Calculated properties

Within r²SCAN+rVV10, a configurationally random alloy of GexPd1−xS (x = 0.938) in Pnma, orthorhombic (remark: The cell didn't keep the structure that is given, since its layers have bonded to each other (one Pd-S contact between them has closed from 3.23 to 2.46 Å), so its values are those of a distorted form) is found to have a mean lengths of the given structures bonds (Ge–S) of 2.43 Å and a mean lengths of the given structures bonds (Pd–S) of 2.36 Å.
Within r²SCAN+rVV10, a configurationally random alloy of SnxMn1−xS (x = 0.875) in Pnma, orthorhombic (remark: The cell didn't keep the structure that is given, since its atoms moved up to 1.0 Å from their sites and its layers have bonded to each other (one Mn-S contact between them has closed from 3.42 to 2.52 Å), so its values are those of a distorted form) is found to have a mean lengths of the given structures bonds (Sn–S) of 2.67 Å and a mean lengths of the given structures bonds (Mn–S) of 2.46 Å.